Calculated properties

[RPBE//rev-vdW-DF2] reaction 3 Al(CH3CH(CH2)CH3)3(g) + 1/2 [Cu(iPr-amd)]2(g) → CuAl2(s) + Al(CH3CH(CH2)CH3)2(iPr-amd)(g) + 7 CH3C(CH2)CH3(g) + 7/2 H2(g), iPr-amd: N,N'-diisopropylacetamidinate (remark: this method missed its lab check, putting depositions too far uphill): ΔE_rxn (electronic) = 1.03 eV, reaction free energy ΔG(T = 200 °C, pi = 1 bar for each gas) = -5.54 eV, reaction free energy ΔG(T = 300 °C, pi = 1 bar for each gas) = -6.70 eV, reaction free energy ΔG(T = 400 °C, pi = 1 bar for each gas) = -7.87 eV
[r²SCAN+rVV10] wurtzite GaN with 12.5% Sc on the cation sublattice, zero stress, single Ga₄₂Sc₆N₄₈ SQS, lowest-energy unconstrained switching path found, 48 f.u. reversed (remark: not checked against measurements): transition-state energy for polarization switching, relative to the initial polar state = 106.4 meV per formula unit
[HSE06] α-quartz GeO₂ in P3₁21, No. 152, N_O, charge 0, spin 1/2, about C1 symmetry, nucleus: O with 2 Ge at 1.74 to 1.75 Å, 2.89 Å from the atom with the most spin: p-projected spin magnetization within the atom's PAW sphere = 0.018 electrons
[ωB97M-V//ωB97X-D3(BJ)] gas-phase dissociation CF2=C=CF2 → C3F3 + F, parent molecule: tetrafluoroallene (remark: not checked against measurements): ΔE_diss(0 K) = 5.14 eV
[r²SCAN+rVV10] hydroxylated m-HfO₂(-111) with terminal and bridging OH coverages of 2.3 and 2.3 nm⁻², N atom (in C10H31N5Ta; bonded to H, 2 C and Ta; donating an H bond to O) of reacted Ta(NMe2)5 (turned into C10H31N5Ta (with H from the slab, on Hf and O)), coverage 0.76 × 10¹⁴ cm⁻² (remark: other products may be lower): d_N-H = 1.02 Å, d_N-C = 1.47 Å, d_N-Ta = 2.51 Å, r(H···O) as hydrogen-bond donor = 2.28 Å, height relative to the topmost heavy atom of the surface before adsorption = 1.4 Å
[r²SCAN+rVV10] clean Ru(0001), surface Ru atom (bonded to 9 Ru, and to 2 C of the adsorbate; 0.1 Å below the adsorbate-free surface's top heavy atom; one of 3 alike) beside the adsorbed product of the step C5H5* → C5H4* + H* (earlier: Cp is adsorbed alone), coverage 0.99 × 10¹⁴ cm⁻² (remark: the product may have lower forms): minimum Ru–Ru bond length = 2.54 Å, d_max(Ru–Ru) = 2.74 Å, minimum Ru–C bond distance to the adsorbed species = 2.10 Å, length of the longest ruthenium–carbon bond to the adsorbed species = 2.37 Å
[ωB97M-V//ωB97X-D3(BJ)] gaseous B(CH2Ph)Cl2, name: (benzyl)dichloroborane (remark: not checked against measurements): AEA = 0.22 eV, anion vertical detachment energy = 1.17 eV
[r²SCAN] InGaZnO₄ in P2/m, No. 10, W_In, ordered-cation model, ground-state structure for each q (remark: not checked against measurements): relaxation volume ΔV_rel of the +2 charge state, Fermi energy at the valence band edge = 2.9 Å³, trace of the relaxation volume tensor for q = +2, EF at the CBM = 9.2 Å³